O vacancy that has trapped two H in amorphous Ga–Zn oxide of composition Ga:Zn = 1:2, 7 sites able to capture electrons sampled, EF − E_CBM = 0
functional: HISS
remark: a learned potential made the glass; not checked against measurements
percentage of sites whose stable charge state is 0: 86 %
percentage of sites whose stable charge state is +2: 14 %

oxygen vacancy in amorphous In–Ga–Zn–O (In:Ga:Zn = 1:3:2), 32 sites able to capture electrons sampled, EF − E_CBM = 0
functional: HISS
remark: a learned potential made the glass; not checked against measurements
percentage of sites whose stable charge state is 0: 91 %
percentage of sites whose stable charge state is +2: 9 %

an O vacancy in amorphous In-Ga-Zn oxide (In:Ga:Zn = 2:1:1), 32 sampled sites that can trap electrons, Fermi level at the conduction band minimum
functional: HISS
remark: a learned potential made the glass; not checked against measurements
percentage of sites whose stable charge state is 0: 56 %
percentage of sites whose stable charge state is +2: 44 %

O-vacancy defect in amorphous Ga2O3, 32 sites able to capture electrons sampled, EF − E_CBM = 0
functional: r2SCAN meta-GGA
remark: a learned potential made the glass; not checked against measurements
percentage of sites whose stable charge state is 0: 78 %
percentage of sites whose stable charge state is +2: 22 %

an O vacancy in amorphous In-Ga-Zn oxide (In:Ga:Zn = 3:1:2), 25 sampled sites that can trap electrons, Fermi level at the conduction band minimum
functional: HISS
remark: a learned potential made the glass; not checked against measurements
percentage of sites whose stable charge state is 0: 52 %
percentage of sites whose stable charge state is +2: 48 %

an O vacancy in amorphous Ga-Zn oxide (Ga:Zn = 2:1), 32 sampled sites that can trap electrons, Fermi level at the conduction band minimum
functional: HSE06 (relaxed in HSE06)
remark: a learned potential made the glass; not checked against measurements
percentage of sites whose stable charge state is 0: 94 %
percentage of sites whose stable charge state is +2: 6 %

O vacancy that has trapped two H in amorphous In–Ga oxide of composition In:Ga = 1:2, 8 sites able to capture electrons sampled, EF − E_CBM = 0
functional: DD-PBE0
remark: a learned potential made the glass; not checked against measurements
percentage of sites whose stable charge state is 0: 62 %
percentage of sites whose stable charge state is +2: 38 %

O-site vacancy in 1:1 Ga:Zn amorphous oxide (cation atomic ratio), 32 sites able to capture electrons sampled, EF − E_CBM = 0
functional: HISS
remark: a learned potential made the glass; not checked against measurements
percentage of sites whose stable charge state is 0: 94 %
percentage of sites whose stable charge state is +2: 6 %

O vacancy that has trapped two H in amorphous Ga–Zn oxide of composition Ga:Zn = 5:1, 8 sites able to capture electrons sampled, EF − E_CBM = 0
functional: HISS
remark: a learned potential made the glass; not checked against measurements
percentage of sites whose stable charge state is 0: 100 %

oxygen vacancy in amorphous In–Ga–Zn–O (In:Ga:Zn = 4:1:1), 23 sites able to capture electrons sampled, EF − E_CBM = 0
functional: DD-PBE0
remark: a learned potential made the glass; not checked against measurements
percentage of sites whose stable charge state is 0: 57 %
percentage of sites whose stable charge state is +2: 43 %

an O vacancy in amorphous InGaZnO4 (cooled at 3 K/ps), 31 sampled sites that can trap electrons, Fermi level at the conduction band minimum
functional: DD-PBE0
remark: a learned potential made the glass; not checked against measurements
percentage of sites whose stable charge state is 0: 81 %
percentage of sites whose stable charge state is +2: 19 %

oxygen vacancy in amorphous In–Ga–Zn–O (In:Ga:Zn = 5:1:3), 22 sites able to capture electrons sampled, EF − E_CBM = 0
functional: HISS
remark: a learned potential made the glass; not checked against measurements
percentage of sites whose stable charge state is 0: 50 %
percentage of sites whose stable charge state is +2: 50 %

O vacancy that has trapped two H in amorphous Ga–Zn oxide of composition Ga:Zn = 1:5, 7 sites able to capture electrons sampled, EF − E_CBM = 0
functional: DD-PBE0
remark: a learned potential made the glass; not checked against measurements
percentage of sites whose stable charge state is 0: 100 %

oxygen vacancy in amorphous In–Ga–Zn–O (In:Ga:Zn = 3:2:1), 32 sites able to capture electrons sampled, EF − E_CBM = 0
functional: DD-PBE0
remark: a learned potential made the glass; not checked against measurements
percentage of sites whose stable charge state is 0: 66 %
percentage of sites whose stable charge state is +2: 34 %

an O vacancy in amorphous In-Ga-Zn oxide (In:Ga:Zn = 1:3:6), 31 sampled sites that can trap electrons, Fermi level at the conduction band minimum
functional: HSE06 (relaxed in HSE06)
remark: a learned potential made the glass; not checked against measurements
percentage of sites whose stable charge state is 0: 68 %
percentage of sites whose stable charge state is +2: 32 %